## K3VMo3O13·2H2O in C2/m
DFT (r2SCAN) results
B/G: 1.97
vl: 3.89 km/s
transverse sound velocity: 2.14 km/s
average sound velocity: 2.39 km/s
Debye temperature (ΘD): 301 K
minimum lattice thermal conductivity: 0.82 W/(m·K)

## Ti4V intermetallic in P-1
DFT (r2SCAN) results
remark: metallic, and in good metals electrons carry most of the heat
B/G: 3.40
vl: 5.67 km/s
transverse sound velocity: 2.61 km/s
average sound velocity: 2.94 km/s
Debye temperature (ΘD): 342 K
minimum lattice thermal conductivity: 0.93 W/(m·K)

## WRu4Ga3 intermetallic in R-3m
DFT (r2SCAN) results
remark: metallic, and in good metals electrons carry most of the heat
B/G: 2.33
vl: 5.76 km/s
transverse sound velocity: 3.01 km/s
average sound velocity: 3.37 km/s
Debye temperature (ΘD): 418 K
minimum lattice thermal conductivity: 1.1 W/(m·K)

## iron oxide (Fe12O13) in P1
r²SCAN+U results
B/G: 2.41
vl: 6.69 km/s
transverse sound velocity: 3.46 km/s
average sound velocity: 3.87 km/s
Debye temperature (ΘD): 527 K
minimum lattice thermal conductivity: 1.6 W/(m·K)

## NiRh6Ir2 in P-1
DFT (r2SCAN) results
remark: metallic, and in good metals electrons carry most of the heat
B/G: 2.20
vl: 5.63 km/s
transverse sound velocity: 3.00 km/s
average sound velocity: 3.35 km/s
Debye temperature (ΘD): 418 K
minimum lattice thermal conductivity: 1.1 W/(m·K)

## CaLa2AlN in P4/mmm
r²SCAN+rVV10 results
remark: metallic, and in good metals electrons carry most of the heat
B/G: 1.46
vl: 5.20 km/s
transverse sound velocity: 3.11 km/s
average sound velocity: 3.44 km/s
Debye temperature (ΘD): 349 K
minimum lattice thermal conductivity: 0.74 W/(m·K)

## Sr19In8N7 in Fm-3m
r²SCAN+rVV10 results
remark: metallic, and in good metals electrons carry most of the heat
B/G: 1.55
vl: 4.05 km/s
transverse sound velocity: 2.38 km/s
average sound velocity: 2.64 km/s
Debye temperature (ΘD): 260 K
minimum lattice thermal conductivity: 0.54 W/(m·K)

## ScNbMn4 intermetallic in R3m
DFT (r2SCAN) results
remark: metallic, and in good metals electrons carry most of the heat
B/G: 0.87
vl: 5.20 km/s
transverse sound velocity: 3.50 km/s
average sound velocity: 3.82 km/s
Debye temperature (ΘD): 455 K
minimum lattice thermal conductivity: 1.1 W/(m·K)

## V2MoS6 in C2/m
r²SCAN+rVV10 results
remark: metallic, and in good metals electrons carry most of the heat
B/G: 1.65
vl: 4.52 km/s
transverse sound velocity: 2.62 km/s
average sound velocity: 2.91 km/s
Debye temperature (ΘD): 331 K
minimum lattice thermal conductivity: 0.80 W/(m·K)

## scandium zirconium nickel telluride (Sc3Zr3NiTe2) in P-62m
DFT (r2SCAN) results
remark: metallic, and in good metals electrons carry most of the heat
B/G: 1.89
vl: 5.00 km/s
transverse sound velocity: 2.79 km/s
average sound velocity: 3.10 km/s
Debye temperature (ΘD): 331 K
minimum lattice thermal conductivity: 0.76 W/(m·K)

## CuInS2 in Pnma
DFT (r2SCAN) results
B/G: 2.58
vl: 4.77 km/s
transverse sound velocity: 2.41 km/s
average sound velocity: 2.70 km/s
Debye temperature (ΘD): 299 K
minimum lattice thermal conductivity: 0.74 W/(m·K)
lab value: CuInS2 (roquesite, I-42d): Debye temperature 273 K (extrapolated to 0 K)

## CuZn4Al intermetallic in Fmmm
DFT (r2SCAN) results
remark: metallic, and in good metals electrons carry most of the heat
B/G: 3.58
vl: 4.38 km/s
transverse sound velocity: 1.98 km/s
average sound velocity: 2.23 km/s
Debye temperature (ΘD): 269 K
minimum lattice thermal conductivity: 0.76 W/(m·K)

## YMg2Pd4Al in R-3m
DFT (r2SCAN) results
remark: metallic, and in good metals electrons carry most of the heat
B/G: 3.27
vl: 4.52 km/s
transverse sound velocity: 2.10 km/s
average sound velocity: 2.37 km/s
Debye temperature (ΘD): 275 K
minimum lattice thermal conductivity: 0.74 W/(m·K)

## yttrium ruthenium indium carbide (Y2RuInC) in P4/mmm
DFT (r2SCAN) results
remark: metallic, and in good metals electrons carry most of the heat
B/G: 1.95
vl: 5.29 km/s
transverse sound velocity: 2.92 km/s
average sound velocity: 3.25 km/s
Debye temperature (ΘD): 358 K
minimum lattice thermal conductivity: 0.85 W/(m·K)

## PtMnSbO6 in Pc
r²SCAN+U results
B/G: 2.61
vl: 6.44 km/s
transverse sound velocity: 3.25 km/s
average sound velocity: 3.64 km/s
Debye temperature (ΘD): 487 K
minimum lattice thermal conductivity: 1.5 W/(m·K)

## titanium tin antimonide (Ti10Sn3Sb3) in P-62m
DFT (r2SCAN) results
remark: metallic, and in good metals electrons carry most of the heat
B/G: 2.69
vl: 5.10 km/s
transverse sound velocity: 2.54 km/s
average sound velocity: 2.85 km/s
Debye temperature (ΘD): 319 K
minimum lattice thermal conductivity: 0.80 W/(m·K)